Calculated properties

1. hexagonal GST147, -1% biaxial strain in the (0001) plane: HSE06@PBE (remark: doubtful: the step to a band edge, which was taken from another method's bands, may not hold here) theoretical direct band gap 0.304 eV
2. O3-NaO2Sc: PBE (remark: doubtful) lowest zone-center optical phonon frequency (negative if imaginary) 130.6 cm-1
3. Ga4Mn (Im-3m): CHGNet 0.3.0 (machine-learned potential) volume 17.8 Å³ per atom
4. Al2Ga3InN6 (Cm): PBE conduction-band effective mass 0.19 m_e